Computed values

Within PBE, ordered In₀.₁₂₅Ga₀.₅Al₀.₃₇₅N [Cm] (+1% uniaxial strain along [001]) is found to have an effective mass of electrons of 0.19 m_0. As measured, Fe0.5Ni0.5 (alloy, Fm-3m) has an ordered moment of 2.6 μB (for Fe, neutron diffraction and magnetometry). NiFe [C2/m] was studied in r2SCAN, where its N(E) within ~0.2 eV of EF equals 0.788 states/eV per atom, its Fermi velocity averaged over the Fermi surface equals 3.398 10⁵ m/s, its spin polarization near the Fermi level equals -65.92 % and its maximum site-projected spin moment equals 2.910 μ_B. Within PBEsol, Sn₂ZrSr₃O₉ [Cmmm] (+1% biaxial strain in the (010) plane) is found to have a unit-cell edge length a of 5.827 Å, a unit cell dimension b of 17.19 Å, a c-axis length of 4.143 Å, a crystal density of 5.887 g cm⁻³, an average nearest-neighbor distance of 2.200 Å and a minimum first-shell coordination distance d_min of Sr of 2.790 Å. Pt₃Pd [P4/mmm] was studied in PBEsol, where its crystal density equals 19.34 g cm⁻³, its average nearest-neighbor distance equals 2.755 Å, its unit-cell edge length a equals 2.760 Å, its c-axis length equals 7.798 Å and its mean bond length between the Pt site and its 12 nearest neighbours equals 2.760 Å. Within PBEsol, Ba2TaSnO6 [P4/mmm] (+1.2% biaxial strain in the (001) plane) is found to have a V/N of 14.7 Å³ per atom. ordered BaHf₀.₂₅Zr₀.₇₅O₃ [Im-3m] (+2% biaxial strain in the (001) plane) was studied in HSE06@PBE, where its calculated minimum vertical band gap equals 5.053 eV. Within rigid-ion Morse (force field), Zn₅MgO₆ [P3m1] (+1.6% biaxial strain in the (10-10) plane) is found to have a strain energy Es of 2.832 meV atom⁻¹ and an average of the two in-plane principal stresses (tension taken as positive) of 2.459 GPa. Measurements on unstrained BN (hexagonal, P63/mmc) find a band gap of 6.4 eV (approximate). boron nitride [Fmm2] (-1% uniaxial strain along [010]) was studied in rev-vdW-DF2, where its calculated energy band gap equals 3.29 eV.